the gas-phase protolysis Ti(CH3)Cl3 + HI → TiCl3I + CH4 | ωB97X-D3(BJ) | reacting Ti-C bond length in reactant 1: 2.01 Å | Mayer's bond order for the reacting titanium-carbon bond in the first-listed reactant: 1.20 | q_Hirshfeld(Ti) in the first reactant: 0.45 e | length of the hydrogen–iodine bond that reacts in the second reactant: 1.61 Å | second-reactant Mayer bond order for the H–I bond that undergoes reaction: 0.99